Computed values

| Crystal | Space group | Theory | Mean atomic volume [Å^3/atom] |
|---|---|---|---|
| MgHfBi | #129 | r2SCAN+SOC | 23.8 |
| B4Te3SeS4 | #1 | rVV10 | 25.1 |